1. ordered TiPtSn₀.₇₅Si₀.₂₅ (space group Pmm2), keeping the Ti₄Pt₄Ge₃Si lattice: HSE06 calculated band gap 1.53 eV
2. CSi₅Sn₂ (space group P4̄2m): HSE06 calculated band gap 0.00 eV